DFT results

Formula	Symmetry	System	Theory	Result	observed
CdMg₃	Pm3̄m, #221	-	CHGNet 0.3.0 (machine-learned potential)	polycrystalline P-wave velocity 3.590 km s⁻¹; speed of sound (shear waves, polycrystal) 1.442 km s⁻¹; Debye temperature from elastic constants 173.5 K	CdMg3 (P63/mmc): Debye temperature 290 K (calorimetric, low-temperature limit)
CuAu-I ordered InGaAs2	P-4m2	+1.5% biaxial strain in the (001) plane, other dimensions held	PET-MAD-S 1.6 (machine-learned potential)	E_strain 4.496 meV/atom; average of the two in-plane principal stresses (tension taken as positive) 1.820 GPa	-
InBP₂	R3m, #160	ε_biax = -2.4% in the (0001) plane	DFT (LDA)	mean density of states in a window of roughly ±0.2 eV centred on EF 0.214 states/eV per atom; average Fermi velocity 4.740 10⁵ m/s; average of the two in-plane principal stresses (tension taken as positive) -2.912 GPa	-
Nb₂SeTe₃	-	nanosheet, uniaxial Δa/a0 = +1.6%, with a the shortest lattice vector	DFT-PBEsol	unit cell dimension a 3.598 Å; lattice parameter b 6.184 Å; mean distance to the closest neighbouring atom 2.669 Å; thickness d from the bottommost to the topmost atom 3.740 Å; minimum first-shell distance around Se 2.555 Å; distance from Se to its farthest first-shell neighbor 2.566 Å	-